DFT results

Within vdW-DF-cx, MgZrPdAg (No. 216) (at the lattice parameters of MgZrPdZn) is found to have a calculated bandgap of 0.00 eV. Within r²SCAN+D3(BJ), Fr₂AsOF₅ (No. 107) (remark: doubtful) is found to have a reciprocal of the direction-averaged inverse hole effective mass of 2.662 m₀. Within PET-OMat-S (machine-learned potential), NaAlTe2 (I-42d) (remark: doubtful: it relaxed to a cell whose proportions differ from the given one's by over 8%) is found to have a bulk modulus B of 22 GPa. Within DFT (LDA), ordered YAs₀.₅Sb₀.₅ (No. 187) (remark: doubtful: it includes the strain energy of another functional's geometry) is found to have an energy relative to the ordered P63/mmc structure of 36.92 meV per atom. C₂H₆Hg (No. 14) (2 GPa) was studied in r²SCAN+D3(BJ), where its cell parameter a equals 3.664 Å, its cell parameter along the b axis equals 7.707 Å, its length of lattice vector c equals 6.690 Å, its ρ equals 4.635 g cm⁻³, its nearest-neighbor distance averaged over all atoms equals 1.200 Å and its minimum first-shell coordination distance d_min of Hg equals 2.098 Å. Within DFT (r2SCAN), CaNb2Se6 (C2/m) is found to have a calculated E_g (direct) of 0.831 eV. Within OFR2, rutile WO₂ (4.5 GPa) is found to have a calculated bandgap of 0.00 eV. Within rVV10, C₆H₆O₄ (No. 4) (2 GPa) is found to have a reciprocal of the direction-averaged inverse hole effective mass of 2.737 m₀. FeCoPt (No. 194) was studied in MACE-MPA-0 (machine-learned potential), where its lowest optical phonon frequency at Γ (imaginary shown as negative) equals 76.30 1/cm. AgFe₂GaTe₄ (No. 1) was studied in DFT-PBEsol (remark: not the ground state), where its ρ equals 6.034 g cm⁻³, its nearest-neighbor distance averaged over all atoms equals 2.575 Å, its cell parameter a equals 7.370 Å, its cell parameter along the b axis equals 7.406 Å and its length of lattice vector c equals 8.541 Å. Within hybrid DFT (HSE06), Mn₂Fe₃Ni₂ (No. 107) ((110)-plane biaxial strain: -3%, cell clamped out of plane) is found to have a spin polarisation of the electronic states near the Fermi level of -23.47 % and a maximum spin magnetic moment on a single atom of 3.405 μ_B. Within DFT-PBEsol, Ba₃NaTa₄Ir₄ (No. 107) is found to have a calculated bandgap of 0.00 eV. Cs2HfO3 (Cmce) was studied in DFT-PBEsol, where its static relative permittivity equals 11.3. Within DFT (r2SCAN), FrRbK₂Cl₄ (No. 10) is found to have an atomic volume of 35.8 A^3/atom. NpGa₂ (No. 227) was studied in DFT-PBEsol, where its bulk modulus B equals 96 GPa. CoN₂ (No. 58) was studied in hybrid DFT (HSE06), where its total magnetic moment per atom equals 0.17 Bohr magnetons per atom. HgZn3Se4 (P-4m2) was studied in SCAN+rVV10, where its effective mass of electrons equals 0.08 m₀. Within r²SCAN50, In₃Al₂P₂Sb₃ (No. 160) is found to have a calculated E_g (direct) of 2.352 eV. Pt3Au (Pm-3m) was studied in EAM (force field), where its lowest optical phonon frequency at Γ (imaginary shown as negative) equals 85.78 1/cm. Within HSE06+D3, HgO (P3221) (+2% uniaxial strain along [11-20], other dimensions held) is found to have a nearest-neighbor distance averaged over all atoms of 2.029 Å, a minimum first-shell coordination distance d_min of O of 2.029 Å and a longest O–X distance (X = first-shell neighbor) of 2.029 Å. Within SevenNet-0+D3(BJ) (machine-learned potential), ordered Hf₀.₂₅Zr₀.₇₅Se₃ (No. 8) (uniaxial [010] strain of +3%) is found to have an E(ε) − E(0) of 3.639 meV per atom and a uniaxial normal stress (compression negative) of 1.737 GPa. Si7C6Ge (R3m) (at 2 GPa) was studied in r²SCAN+rVV10, where its cell parameter a equals 3.043 Å, its length of lattice vector c equals 60.37 Å, its ρ equals 3.512 g cm⁻³, its nearest-neighbor distance averaged over all atoms equals 1.912 Å, its minimum first-shell coordination distance d_min of Ge equals 2.477 Å and its longest Ge–X distance (X = first-shell neighbor) equals 2.477 Å. AgInP₂SeS₅ (No. 1) was studied in HSE06+D3, where its effective mass of electrons equals 0.33 m₀. Within SevenNet-0 (machine-learned potential), U₂SbN₂ (No. 164) (remark: without LO-TO splitting) is found to have a highest Γ-point phonon frequency of 414 1/cm. Cu2InBO4 (I-4) was studied in DFT-PBEsol, where its heat of formation equals -1.28 eV atom⁻¹. Within DFT (LDA), HfTaTeSSe₂ (No. 12) ((010)-plane biaxial strain: +1.6%, cell clamped out of plane) is found to have a near-Fermi-level density of states (DOS, window half-width ≈ 0.4 eV) of 0.421 states/eV per atom. NbMn2Fe (P4/mmm) was studied in DFT-PBEsol, where its total magnetic moment per atom equals 0.97 Bohr magnetons per atom. Within DFT (r2SCAN), CaGeO₃ wollastonite ((001) biaxial strain, ε = +2.4%) (remark: doubtful) is found to have a reciprocal of the direction-averaged inverse hole effective mass of 5.700 m₀. Al₂LaSi₂ (No. 123) was studied in DFT-PBEsol, where its heat of formation equals -0.45 eV atom⁻¹. Within PET-MAD-S 1.6 (machine-learned potential), In7Zn5 (Pmm2) (remark: without LO-TO splitting) is found to have a highest Γ-point phonon frequency of 166 1/cm. Mg₂Zn₂S₃Te (No. 160) was studied in DFT (r2SCAN), where its reciprocal of the direction-averaged inverse hole effective mass equals 0.430 m₀. ZrPt3 (I4/mmm) was studied in SevenNet-0 (machine-learned potential), where its C44 equals 40.57 GPa, its Poisson's ratio (Hill) equals 0.411, its polycrystalline P-wave velocity equals 3.948 km s⁻¹, its v_t (polycrystal) equals 1.536 km s⁻¹ and its Debye temperature from elastic wave velocities equals 202.6 K.